compound; symmetry; system; method; remark; result
o-HfO2; Pca21, #29; tantalum-lanthanum pair (Ta_Hf–La_Hf), charge -1, spin 1/2, about C1 symmetry, nucleus: Hf with 7 O at 2.04 to 2.24 Å, 3.51 Å from the atom with the most spin; HSE06; the electron may be partly the host's own; "Voronoi spin population of the atom 0.004 electrons; d-orbital spin population in the atom's PAW sphere 0.002 electrons"
4H-SiC; P63mc; Nb on Si's site, 4H polytype, charge -1, spin 1, on the quasi-cubic site of Si, about C3v symmetry, nucleus: Si with 4 C at 1.83 to 1.90 Å, 3.13 Å from the atom with the most spin, mean of 6 alike; DD-PBE0 on HSE06 geometries; -; Voronoi spin population of the atom 0.020 electrons